With r²SCAN, we obtain for Ba2Au3GaGe4 (space group P-4m2) an electrons per atom (filled shells, Ga 4p) of 2.1, a band centre from the Fermi level (filled shells, Ga 4p) of -4.15 eV, an electrons per atom (filled shells, Ge 4s) of 1.6, a band centre from the Fermi level (filled shells, Ge 4s) of -8.31 eV, an electrons per atom (filled shells, Ge 4p) of 3.1 and a band centre from the Fermi level (filled shells, Ge 4p) of -3.02 eV.
With r2SCAN+rVV10, we obtain for PbGe₂Cl₆ (space group No. 15) an electrons per atom (filled shells, Cl 3p) of 5.4 and a band centre from the valence band top (filled shells, Cl 3p) of -2.24 eV.
Calculations on CaMgAu₂Ga (space group No. 119) with r²SCAN yield an electrons per atom (filled shells, Au 5d) of 9.7, a band centre from the Fermi level (filled shells, Au 5d) of -5.11 eV, an electrons per atom (filled shells, Ga 4s) of 1.6, a band centre from the Fermi level (filled shells, Ga 4s) of -6.32 eV, an electrons per atom (filled shells, Ga 4p) of 2.9 and a band centre from the Fermi level (filled shells, Ga 4p) of -3.14 eV.
Calculations on RbVO₂(SeO₄)·3H₂O (space group No. 4) with r²SCAN yield an electrons per atom (filled shells, Rb 4p) of 6.0, a band centre from the valence band top (filled shells, Rb 4p) of -7.63 eV, an electrons per atom (filled shells, V 3d) of 2.9, a band centre from the valence band top (filled shells, V 3d) of -2.61 eV, an electrons per atom (filled shells, H 1s) of 0.4 and a band centre from the valence band top (filled shells, H 1s) of -6.36 eV.
Calculations on Na₂CuAlAs₂ (space group No. 72) with r²SCAN yield an electrons per atom (filled shells, Cu 3d) of 9.8, a band centre from the valence band top (filled shells, Cu 3d) of -2.56 eV, an electrons per atom (filled shells, Al 3p) of 2.0, an electrons per atom (filled shells, As 4s) of 1.6, a band centre from the valence band top (filled shells, As 4s) of -10.85 eV and an electrons per atom (filled shells, As 4p) of 4.3.
With r²SCAN, we obtain for Mg₄PdSn₂ (space group No. 65) an electrons per atom (filled shells, Pd 4d) of 9.5, a band centre from the Fermi level (filled shells, Pd 4d) of -3.26 eV, an electrons per atom (filled shells, Sn 5s) of 1.8, a band centre from the Fermi level (filled shells, Sn 5s) of -7.33 eV, an electrons per atom (filled shells, Sn 5p) of 3.7 and a band centre from the Fermi level (filled shells, Sn 5p) of -2.67 eV.
With r²SCAN, we obtain for LiZn₄As₃ (space group No. 166) an electrons per atom (filled shells, Zn 3d) of 10, a band centre from the valence band top (filled shells, Zn 3d) of -7.61 eV, an electrons per atom (filled shells, As 4s) of 1.8, a band centre from the valence band top (filled shells, As 4s) of -11.22 eV, an electrons per atom (filled shells, As 4p) of 4.7 and a band centre from the valence band top (filled shells, As 4p) of -3.08 eV.
Calculations on Hf₃Ir₇Si₄ (space group No. 12) with r²SCAN yield an electrons per atom (filled shells, Hf 5d) of 3.0, a band centre from the Fermi level (filled shells, Hf 5d) of -3.34 eV, an electrons per atom (filled shells, Ir 5d) of 8.0, a band centre from the Fermi level (filled shells, Ir 5d) of -3.72 eV, an electrons per atom (filled shells, Si 3p) of 2.9 and a band centre from the Fermi level (filled shells, Si 3p) of -4.97 eV.